Calculated properties

Formula	Case	Theory	Remark	a_iso(¹¹⁹Sn) [MHz]	¹¹⁹Sn dipolar hyperfine coupling T (A∥ = a_iso + 2T) [MHz]
tetragonal rutile O2Sn	Ir_Sn center, charge +2, spin 1/2, about D2h symmetry, nucleus: Sn with 6 O at 2.04 to 2.16 Å, 3.75 Å from the atom with the most spin, mean of 4 alike	r2SCAN on HSE06 geometries	the isotropic part lacks core polarization	20.5	0.61